Sr$_3$In$_2$Sn$_2$ (100) surface in Immm, 11.4-Å-thick slab
functional: PET-MAD-S 1.6 (machine-learned potential)
surface energy: 0.74 J/m²